## CsYScThTe2 (P4mm)
r2SCAN meta-GGA results
formation enthalpy: -1.0 eV per atom

## AuAl36B11N48 (P1)
r2SCAN meta-GGA results
formation enthalpy: -1.3 eV per atom

## Pd₂Lu₃ (I4/mmm, tetragonal)
r²SCAN+rVV10 results
formation enthalpy: -0.7 eV per atom

## Al₂MgSiN₄ (Pc, monoclinic)
r²SCAN+rVV10 results
formation enthalpy: -1.5 eV per atom

## Fe₄CaO₇ (P3̄, trigonal)
r²SCAN+U results
formation enthalpy: -2.0 eV per atom

## Ti₉Mg₆N₁₆ (P2, monoclinic)
HSE06 hybrid DFT results
formation enthalpy: -1.4 eV per atom

## Ni3CuGaGe (P-6m2)
r2SCAN meta-GGA results
formation enthalpy: -0.2 eV per atom

## NbIn32Sn16Te15 (P-4)
r²SCAN+rVV10 results
formation enthalpy: -0.1 eV per atom

## Pd4ZnAlI (P4/mmm)
r2SCAN meta-GGA results
formation enthalpy: -0.5 eV per atom

## ThFeCoAl (Pmma)
r2SCAN meta-GGA results
formation enthalpy: -0.3 eV per atom

## Ta₄Ir₄Sr₇KO₂₄ (P4̄, tetragonal)
r2SCAN meta-GGA results
formation enthalpy: -2.6 eV per atom

## Mg₃KSbTe₂ (P6₃/mmc, hexagonal)
r2SCAN meta-GGA results
formation enthalpy: -0.9 eV per atom